Compound & Symmetry & System & Method & Remark & Result \\
\hline
Fr2Zn2Te3 & C2/m & - & PBEsol & - & formation energy -0.64 eV/atom \\
Zr4ZnCdO & P-1 & - & MS1 & doubtful: it includes the strain energy of another functional's geometry & formation energy -0.91 eV/atom \\
(010) SrO$_{2}$ surface & No. 15 & film thickness 5.7 Å & HSE06 & - & calculated band gap 2.47 eV \\
Cu$_{2}$Al$_{3}$ & No. 12 & - & EAM (force field) & - & volume 14.9 Å³/atom \\
(010) TiMo$_{2}$NbC$_{4}$ surface & No. 12 & film thickness 7.7 Å & PBEsol & - & density of states within about 0.2 eV of the Fermi level 0.613 states/eV per atom \\
Ti$_{3}$Ni$_{3}$GeSi$_{2}$ & No. 189 & - & LDA & - & density of states within about 0.2 eV of the Fermi level 0.649 states/eV per atom \\
Ba$_{2}$Mg$_{2}$Au$_{2}$Si$_{3}$Ge & No. 5 & - & PBEsol & doubtful: it relaxed to a cell whose proportions differ from the given one's by over 8% & volume 21.8 Å³/atom \\
TaW$_{5}$Au$_{2}$ & No. 115 & - & PBEsol & - & volume 16.0 Å³/atom \\
(110) V$_{4}$Cr$_{5}$ surface & No. 139 & film thickness 6.1 Å & r²SCAN & - & surface energy 3.18 J/m2 \\
ReOF$_{2}$ & - & 2D slab & BEEF-vdW & - & work function 7.47 eV \\
Mg$_{2}$CdHgSe$_{4}$ & No. 8 & - & PBEsol & - & lowest optical phonon at the zone centre (negative if imaginary) 26.76 cm⁻¹ \\
(11$\bar{2}$0) KIrSe$_{2}$ surface & No. 166 & film thickness 5.8 Å & N12-SX & doubtful: it includes the strain energy of another functional's geometry & surface energy 0.91 J/m2 \\